First-principles data

| Crystal | Space group | System | Method | Density of states within about 0.4 eV of the Fermi level [states/eV per atom] |
|---|---|---|---|---|
| ScNbAs (scandium niobium arsenide) | P4/nmm | Ti_Sc, 1/8 substitution | GGA-PBEsol | 0.596 |